Computed values

Ru(C₂H₅)* + H* → Ru* + C₂H₆* on Ru(0001)
functional: optB88-vdW//rev-vdW-DF2
remark: the same calculation in rev-vdW-DF2 missed its lab check; only an estimate, as no saddle converged
activation barrier from the separately adsorbed reactants: 0.79 eV

amorphous silicon oxycarbide with 9% C and no H (modelled as Si42C10O64), reaction Si-C + NH3 → Si-NH2 + H-C of one molecule with one Si-C bond, at one 1.94 Å bond picked for a low transition state, with the attacked Si bonded to 3 O and 1 C, and the leaving C to 4 Si at angles of 106°, 110° and 114° to the bond
functional: PBE0-D3(BJ) on r2SCAN+rVV10 geometries
remark: barely checked against measurements; the glass is a bond-switching model; probably about 0.2 eV too low, to judge by coupled cluster on molecules
transition-state energy (relative to the free gas and the empty glass): 0.19 eV
activation barrier (from the molecule's lowest state beside the bond): 0.93 eV

a-Si₂N₂O, reaction Si-O + H2 → Si-H + H-O of one molecule with one Si-O bond, for a single site chosen for its low-energy product, bond length 1.68 Å, the Si under attack bound to 3 O and 1 N and the departing O to 2 Si at 89° to that bond
functional: r2SCAN on r2SCAN+rVV10 geometries
remark: not checked against measurements; a learned potential made the glass
energy of the molecule beside the bond before it reacts (relative to the free gas and the empty glass): 0.43 eV

gaseous ZnCl⁺, singlet, cation of: zinc monochloride
functional: ωB97X-D3(BJ)
Hirshfeld charge on the Zn atom: 1.06 e
Hirshfeld charge on the Cl atom: -0.06 e

substitutional nitrogen impurity (N_O) in amorphous In-Ga-Zn-O of composition In:Ga:Zn = 3:1:1, original O-site coordination: 1 Zn + 2 In at 1.92, 2.06 and 2.08 Å, respectively
functional: HSE06 (relaxed in HSE06)
remark: a learned potential made the glass; not checked against measurements, and a related check on crystals missed; one site in one model
effective correlation energy U: 0.08 eV

cobalt at the [1-10] tilt Σ11 (113) symmetric coincidence-site-lattice grain boundary in FCC Ir, on an Ir site at a distance of 1.3 Å from the grain boundary plane, 1 solute atom per 0.86 nm² of boundary
functional: r2SCAN meta-GGA
remark: this method missed its lab check
segregation energy from a substitutional site in bulk Ir (negative if bound): -0.12 eV

intermediate formed when TiI₄ undergoes gas-phase ligand exchange with AlH₃ to yield TiHI₃ and AlH₂I, on the singlet surface, new bonds made with the old ones still present
functional: ωB97X-D3(BJ)
Ti-I distance (bond that the reaction breaks): 2.96 Å
Ti-I Mayer bond order (bond that the reaction breaks): 0.47
Al-H distance (bond that the reaction breaks): 1.67 Å
Al-H Mayer bond order (bond that the reaction breaks): 0.54
Ti-H distance (bond that the reaction forms): 1.87 Å
Ti-H Mayer bond order (bond that the reaction forms): 0.40

pre-reactive complex in the gas-phase reaction of WCl₅ with SiH(OSiH₃)₃ to give WHCl₄ and SiCl(OSiH₃)₃, doublet; second reactant: a molecular model of a hydride; surface modeled: silica
functional: ωB97X-D3(BJ)
entropy at 298 K and 1 bar relative to the separated reactants: -198.6 J/(mol K)
W-O distance (additional bond between the two reactants): 2.22 Å
W-O Mayer bond order (additional bond between the two reactants): 0.31
total Hirshfeld charge on the first reactant's atoms: -0.04 e
net spin population on the first reactant's atoms: 0.97

the reaction SiH3CH3* → SiH2CH3* + H* on Sc/Si-terminated ScSi(010) (axes c < a < b)
functional: harmonic transition-state theory on r2SCAN+rVV10//rev-vdW-DF2
remark: the same calculation in rev-vdW-DF2 missed its lab check on barriers
log10 of the forward rate constant in s⁻¹ (200 °C): 11.0
log10 of the forward rate constant in s⁻¹ (300 °C): 11.3
log10 of the forward rate constant in s⁻¹ (400 °C): 11.6
log10 of the reaction probability per collision from the gas (300 °C): 0.0

IrMg₃ [P6₃cm, no. 185], cell and coordinates from the r²SCAN meta-GGA
functional: LAK
ballistic conductance per area (across the (0001) plane): 0.417 ×10¹⁵ S/m²
ballistic conductance per area (across the (10-10) plane): 0.407 ×10¹⁵ S/m²
ballistic conductance per area (across the (11-20) plane): 0.411 ×10¹⁵ S/m²
ballistic conductance per area (across the (10-11) plane): 0.452 ×10¹⁵ S/m²

reaction Rh(Me-amd)(CO)2(g) → Rh(s) + 1/2 CH3NC(CH3)NCH2(g) + HCN(g) + 2 CO(g) + CH4(g), Me-amd: N,N'-dimethylacetamidinate
functional: rev-vdW-DF2
remark: this method missed its lab check, putting depositions too far uphill
electronic reaction energy: 2.63 eV
reaction free energy with each gas at 1 bar (200 °C): -0.04 eV
reaction free energy with each gas at 1 bar (300 °C): -0.53 eV
reaction free energy with each gas at 1 bar (400 °C): -1.02 eV

an adlayer of CHC on Ni/Si-terminated NiSi(111), 1.16 nm² cell
functional: r2SCAN+rVV10//rev-vdW-DF2
remark: not checked against measurements; the surface itself rearranges; at best metastable in rev-vdW-DF2
mean formation energy per adsorbate (8.6 per nm², against CH4(g) and H2(g)): 3.77 eV